Calculations on the reaction C=C + NH3 → C(NH2)-CH of one molecule with one C=C bond in hydrogenated amorphous carbon with 36 atomic percent hydrogen (simulated as C₉₆H₅₄) (at one 1.36 Å bond picked for a low transition state, with the attacked C bonded to 3 C, and the double bond's other C to 3 C at angles of 117° and 124° to the bond, before the molecule comes) with r2SCAN+rVV10 (remark: the glass is a bond-switching model) yield a net Bader charge of the carbon atom under attack of 0.08 e and a Bader net atomic charge of the double bond's other C of -0.13 e.
Calculations on the 11 O atoms (those within 4 Å of the defect) at an O vacancy (charge +2; the missing O was bonded to 1 Ga and 2 Zn; nearest metals Zn at 2.1 Å, Zn at 2.1 Å, Ga at 2.5 Å, Zn at 2.9 Å and Zn at 3.3 Å) in amorphous gallium zinc oxide with an atomic Ga:Zn ratio of 1:2 with r2SCAN (remark: not checked against measurements; a learned potential made the glass; includes a lasting rearrangement of the glass; without the cell's charged background, about 0.2 eV higher per unit of positive charge) yield an average defect-induced change in the initial-state O 1s binding energy of the same atoms of 0.47 eV.
With HSE06, we obtain for Li on Ga's site next to Ti on Ga's site in beta-Ga2O3 (space group C2/m) (charge +2, spin 3/2, on the Ga site with 4 O at a mean 1.84 Å and the Ga site with 6 O at a mean 2.00 Å, about Cs symmetry, nucleus: Ti with 6 O at 1.88 to 2.13 Å, part of the defect, 3.65 Å from the atom with the most spin) (remark: not checked against measurements; the ground state is unsure; the sign means little, as η is near 1) a ⁴⁷Ti quadrupolar coupling constant of 29.7 MHz and a quadrupolar asymmetry parameter η_Q of 0.98.
With r2SCAN+rVV10, we obtain for a 3-atom Re cluster on bare InP(110) (lowest form found, including any reaction with the surface) (remark: this method missed its lab check; may include a change of the surface itself; an atom lies within the surface; it reacts with the surface, and a lower structure may well be missing) an E_b = [n E_adatom/slab − E_cluster/slab − (n − 1) E_slab]/n of 1.37 eV, an energy per atom above the bulk-metal reference of 2.03 eV and a binding energy per atom relative to free atoms (positive = bound) of 5.93 eV.
Calculations on an In atom (bonded to 6 O; 4.00 Å from the defect) at an O vacancy (charge 0; the missing O was bonded to 3 In and 1 Ga; nearest metals In at 1.7 Å, Ga at 2.1 Å, In at 2.3 Å, In at 2.4 Å and Ga at 3.0 Å) in amorphous indium gallium oxide with an atomic In:Ga ratio of 1:2 with r2SCAN (remark: such values missed their lab check, which had only other elements; a learned potential made the glass) yield a ¹¹⁵In quadrupolar coupling constant C_Q of -338 MHz and a η_Q of 0.14.
Calculations on gaseous NiF (name: nickel monofluoride) with binary-encounter-Bethe (BEB) theory on Hartree-Fock orbitals with an ωB97M-V threshold (remark: not checked against measurements) yield a total ionization cross section at an incident electron energy of 10 eV of 0.0257 Å², a total ionization cross section at an incident electron energy of 12 eV of 0.127 Å², a total ionization cross section at an incident electron energy of 15 eV of 0.518 Å² and a total ionization cross section at an incident electron energy of 50 eV of 3.96 Å².
With HSE06 on r2SCAN+rVV10 geometries, we obtain for polar orthorhombic (Pca21) Hf0.5Zr0.5O2 with Sn on 6.25% of the cation sites (clamped to the polar phase's (111) plane at +2% biaxial strain, in its own lowest orientation, one quasi-random Hf15Zr15Sn2O64 cell) (remark: not checked against measurements) a film energy relative to the polar orthorhombic phase (Pca2_1) film of 0.0 meV per formula unit.
With r2SCAN, we obtain for a Ga atom (neighbours O at 1.86, 1.96, 1.97 and 2.31 Å; H at 1.55 Å; nearest metal Zn at 2.84 Å; 1.55 Å from the defect) at an O vacancy holding two H (charge 0; as two H on metals; the missing O was bonded to 1 In and 2 Ga; nearest metals Ga at 2.0 Å, Ga at 2.2 Å, In at 2.7 Å, In at 3.4 Å and In at 3.6 Å) in amorphous mixed oxide of indium, gallium and zinc in the atomic proportions 3:1:1 (remark: such values missed their lab check; a learned potential made the glass) a ⁷¹Ga quadrupole coupling C_Q (eQV_zz/h) of -35.2 MHz and a η_Q of 0.35.
Calculations on RuCl₂(CO)₃* → RuCl₂(CO)₂* + CO* on H-precovered, Al-terminated RuAl(100) (13.0 H/nm²) (1.07 nm² surface supercell) with optB88-vdW//rev-vdW-DF2 (remark: the same calculation in rev-vdW-DF2 missed its lab check on clean surfaces' barriers; the barrier may be too high, as the path starts above the reactants' lowest state; the layer rearranges into a higher form than its reference, and a lower one may exist; the clean surface's value is doubtful) yield a TS energy shift, covered minus clean surface, gas-referenced of -0.32 eV.
With HSE06, we obtain for Ni_Zr in baddeleyite (ZrO₂) (M_tot = 1 μ_B at q = -1, M_tot = 2 μ_B at q = -2) a mass-weighted displacement ΔQ between charge states -1 and -2 of 2.17 amu^½ Å and a peak atomic displacement for the -1/-2 charge-state pair of 0.24 angstrom.
With DD-RSH-CAM, we obtain for Bi_Mo in 2H-MoSe₂ (space group P6₃/mmc) a minimum Bi–Se interatomic distance in charge state -2 of 2.75 angstrom and a Δr(Bi) from the lattice site, q = -2 of 0.16 angstrom.
With HSE06, we obtain for a Ge vacancy near the interface of SiO2 on Ge(001) (3.4 Å into the Ge from interface 1, at a site bonded to 4 Ge) (remark: one site in one model; one charge is only metastable; a nearby site is lower; a lower state of another sort isn't counted; not converged with the cell's size; this method missed its lab check) an ε(+1/0) − E_VBM, Ge of -0.23 eV, a (+1/0) charge transition level below the CBM of Ge of 0.90 eV, a thermodynamic charge-state transition energy (+1/0) measured from the valence band top of amorphous SiO₂ of 3.16 eV, an E_C − E_t (+1/0, a-SiO₂) of 4.31 eV, an ε(0/-1) − E_VBM, Ge of -0.07 eV and a (0/-1) charge transition level below the CBM of Ge of 0.73 eV.
With transition-state theory with Eckart tunneling on ωB97M-V//ωB97X-D3(BJ), we obtain for the gas-phase protolysis NbHF4 + H2 → NbH2F3 + HF (remark: this method missed its lab check on rates) a log10 of the ratio of reaction rate to collision rate at 100 °C in the high-pressure limit of -24.1, a log10 of the ratio of reaction rate to collision rate at 200 °C in the high-pressure limit of -19.7, a log10 of the ratio of reaction rate to collision rate at 300 °C in the high-pressure limit of -16.8 and a log10 of the ratio of reaction rate to collision rate at 400 °C in the high-pressure limit of -14.8.
With LDA, we obtain for layered hexagonal (held flat) AlN with Zn on 8.33% of the cation sites and Hf on 8.33% of the cation sites (clamped to the wurtzite phase's (0001) plane at -1% biaxial strain, one quasi-random Al40Zn4Hf4N48 cell) (remark: not checked against measurements) an energy referenced to the wurtzite film of 404.3 meV per formula unit.
Calculations on cleavage of the Si–O bond of a Si(OH)₂-O unit in the ring cluster Si(OH)₂O(SiH₂O)₃ (modelling SiO₂) by H₃PO₄ in the presence of H₃O⁺ in aqueous solution (microsolvated by 3 additional H2O, c(preassociated etchant) = 1 mol/L, associative path) with ωB97M-V/SMD//B3LYP-D4 (remark: this method missed its lab check) yield a contribution of the gas-phase electronic energy to Δ‡G at T = 25 °C of -34.4 kJ mol⁻¹, an implicit solvation term in ΔG‡ (25 °C) of 29.6 kJ mol⁻¹, a zero-point energy contribution to the Gibbs free energy of activation at 25 °C of 7.4 kJ mol⁻¹, a thermal enthalpy contribution to ΔG‡ at 25 °C of -4.5 kJ mol⁻¹ and an entropy term (-TΔS) of the free energy barrier at 25 °C of 71.9 kJ mol⁻¹.
Calculations on CHC on Si-terminated NbSi₂(10-12) with 11.7 preadsorbed Si atoms per nm² (1.53 nm² surface supercell) with optB88-vdW//rev-vdW-DF2 (remark: the same calculation in rev-vdW-DF2 missed its lab check on clean surfaces; the surface itself rearranges; the layer has a lower arrangement that the search missed) yield an E_f (vs. CH₄(g), H₂(g)) of 2.91 eV and an adsorption energy relative to that on the clean surface (positive = destabilized) of 0.82 eV.
Calculations on Ag_Ti in tetragonal SrTiO₃ (charge -2, spin 1/2, about Ci symmetry, nucleus: Ti with 6 O at 1.84 to 2.01 Å, 3.89 Å from the atom with the most spin, mean of 2 alike) with PBEsol on HSE06 geometries (remark: hardly checked against measurements for such a metal; some of the distortion may be the host's own) yield an isotropic HFCC of titanium-47 of -9.52 MHz and a ⁴⁷Ti anisotropic hyperfine coupling b (A∥ = a + 2b) of -1.94 MHz.
With LDA, we obtain for (Nd, Ta) co-doped rutile TiO₂ with 1 Nd and 1 Ta on Ti sites in 8 formula units (minimum-energy configuration among those examined, no residual stress, sp. gr. P1, rutile parent-cell axes (a ≤ b)) (remark: the same calculation in r2SCAN+rVV10 missed its lab check; functionals give different forms of the rutile cell; the cell is polar, so this may be a frozen ferroelectric's response; undoped rutile TiO2 comes out much too soft) a soft-mode share of the a-axis lattice permittivity of 0.28.
With r2SCAN, we obtain for an extra B atom in amorphous Ti35Si22N43 (mean over cells, without zero-point energy) (remark: not checked against measurements; a most stable site has a host atom moved to another place, and a lower one may have been missed; an unconverged hop may be higher; for H in metallic glasses such barriers are mostly above the measured ones; a learned potential made the glass) an activation energy for diffusion of 2.34 eV.
Calculations on Pb-doped SiGe (F-43m, 3.7×10²⁰ cm⁻³, 1.56% of Si sites substituted) (neutral dopants arranged periodically in an ordered alloy, fixed undoped r2SCAN cell, without spin-orbit interaction) with HSE06 on r2SCAN geometries (remark: not checked against measurements) yield a CB velocity ratio (doped/undoped, corrected for zone folding, at the E_F expected for 1 e⁻ per dopant) of 1, a fraction of spectral weight remaining in the unfolded conduction band at the one-electron-per-dopant filling level of 98 %, a Pb character of the conduction band at the Fermi level corresponding to one electron per dopant of 1.0 % and a host CB weight on the substitution site before doping (at E_F for one electron per dopant) of 0.7 %.
Calculations on the reaction Al(C2H5)3* → Al(C2H5)2* + C2H5* on Al-terminated Al3Ti(110) precovered with 2.9 N(CH3)2 per nm² (1.4 nm² cell) with optB88-vdW//rev-vdW-DF2 (remark: the same calculation in rev-vdW-DF2 missed its lab check on clean surfaces' barriers; any barrier to entering the layer is left out) yield a transition-state energy relative to the gas-phase reactant of -0.47 eV.
Calculations on one Cu adatom at the A step of Zn(0001), the step with a square microfacet with PBEsol (remark: the same calculation in r2SCAN+rVV10 missed its lab check on metal adatoms; the adatom is metastable, as it's lower once it enters or rearranges the surface) yield an E_ads(step foot) relative to the gas-phase atom (negative = exothermic) of -3.545 eV.
With r2SCAN, we obtain for brittle cleavage on a (100) plane containing an interstitial nitrogen layer in cubic Mo (space group Im-3m) (N areal density 2.52 nm⁻², i.e. 1 per 4 in-plane primitive cells, uncharged cell, interlayer spacing 1.58 Å at the cut) (remark: not checked against measurements; r2SCAN probably overstates the clean faces' magnetism) a change in relaxed work of separation per N atom (bulk-to-surface segregation energy, negative if embrittling) of -2.75 eV, a relative change in relaxed W_sep vs. the pure crystal of -16.3 % and a relaxed work of separation W_sep (both surfaces combined) of 5.70 J/m2.
With r2SCAN, we obtain for a Zn atom (bonded to 4 O at 1.94 to 2.13 Å) (the higher in coupling of 2 such) in amorphous gallium zinc oxide with an atomic Ga:Zn ratio of 1:5 (quenched structure 3, no defects) (remark: such values missed their lab check; a learned potential made the glass) a nuclear quadrupole coupling constant C_Q of ⁶⁷Zn of 39.0 MHz and a η_Q of 0.46.
Calculations on an In atom (bonded to 5 O; 2.77 Å from the defect) at an O vacancy holding two H (charge +2; as one H on metal and a hydroxyl; the missing O was bonded to 4 In; nearest metals In at 2.1 Å, In at 2.1 Å, In at 2.4 Å, In at 2.6 Å and In at 3.5 Å) in amorphous In2O3 with r2SCAN (remark: such values missed their lab check, which had only other elements; a learned potential made the glass) yield a ¹¹⁵In quadrupolar coupling constant C_Q of -174 MHz and a η_Q of 0.54.
Calculations on the reaction Si-O + NH3 → Si-NH2 + H-O of one molecule with one Si-O bond in SiO₂ (amorphous, densified) (one bond chosen as representative, 1.62 Å long, coordination 4 O at the attacked Si and 2 Si at the leaving O, angle at that O 125°) with r2SCAN+rVV10 (remark: barely checked against measurements; the glass is a bond-switching model; probably about 0.2 eV too low, to judge by coupled cluster on molecules; a higher saddle may lie on the way) yield an E_TS (vs. free gas + empty glass) of 2.41 eV.
With PBE0-D3(BJ) on a saddle from the learned potential OrbMol-v2, we obtain for the bimolecular gas-phase abstraction step Cl + Al(C₂H₅)₃ → Al(CH₃CH)(C₂H₅)₂ + HCl (remark: not checked against measurements; DFT didn't confirm this saddle) a ΔE_el(TS) vs. isolated reactants for the S = 1/2 path of -78.0 kJ mol⁻¹.
Calculations on hexagonal titanium silicide (TiSi₂) (space group P6₂22) (C40 structure, uniaxial tension along [10-10], all other stress components relaxed) with PBEsol (remark: not checked against measurements) yield an ε_eng at peak tensile stress of 15 %.
Calculations on Si3Ge (P-4m2) with As on 1.04% of the Si sites (3.8×10²⁰ cm⁻³) (ordered alloy, periodic array of neutral dopants, site beside 2 Si and 2 Ge, at the undoped r2SCAN lattice, site symmetry mm2) with r2SCAN (remark: not checked against measurements; another form is close in energy, and other methods may prefer it) yield an average As nearest-neighbor distance of 2.458 angstrom, a shortest nearest-neighbour bond length at the arsenic atom of 2.427 angstrom, a max. As NN distance of 2.488 angstrom, a magnitude of the As off-centring from the lattice site of 0.00 angstrom and an average first-shell distance around the replaced atom in the undoped lattice of 2.379 angstrom.
With harmonic transition-state theory on rev-vdW-DF2, we obtain for the bond-breaking step Ir(CH₂CHCH₂)₃* → Ir(CH₂CHCH₂)₂(CH₂CCH₂)* + hydrogen adatom on iridium (111) with a preadsorbed NH density of 5.6 nm⁻² (1.61 nm² surface supercell) (remark: this method missed its lab check on clean surfaces' barriers; the layer has a lower arrangement that the search missed; the search may have missed a lower arrangement of the layer; any barrier to entering the layer is left out; may be too fast, as any rise to the separated fragments isn't counted) a log10 of the reactive sticking coefficient at 300 °C, neglecting site blocking by the layer of -5.3.
With r2SCAN+rVV10, we obtain for perovskite BaTiO₃ with 4 Ba replaced by Nd and 4 Ti by Al in a supercell of 8 formula units (one quasirandom cell, free-standing (stress-free), SG Cc (No. 9)) (remark: not checked against measurements) an average Ba bond length of 2.781 angstrom, a minimum Ba bond distance d_min of 2.684 angstrom, an effective number of nearest neighbors around Ba of 11.6, a largest Ba displacement magnitude u_max from ideal positions of 0.06 angstrom, an average Nd bond length of 2.640 angstrom and a minimum Nd bond distance d_min of 2.523 angstrom.
Calculations on a Ga atom (bonded to 4 O at 1.78 to 1.91 Å) in amorphous gallium zinc oxide with an atomic Ga:Zn ratio of 5:1 (quenched structure 4, no defects) with r2SCAN (remark: such values missed their lab check; a learned potential made the glass) yield a ⁷¹Ga quadrupole coupling C_Q (eQV_zz/h) of -22.4 MHz and a η_Q of 0.46.